Computed values

According to GGA-PBEsol, a B_i center in Ge (defect charge of +1) (remark: from a small supercell, whose images affect the defect strongly) has a d_NN(B–Ge) of 2.15 Å, a B–Ge distance to the 2nd nearest Ge atom of 2.24 Å and a B–Ge distance (3rd to 5th nearest Ge atoms) of 2.30 Å.
According to GGA-PBEsol, a B_Si center in zinc-blende Ge0.5Si0.5 (F-43m, cubic) (ordered structure, -1 charge state) has a radial distance R of the 4 nearest Ge atoms from B of 2.15 Å and a B–Ge bond-stretching stiffness for each of the 4 Ge atoms closest to B of 6.0 eV/Å².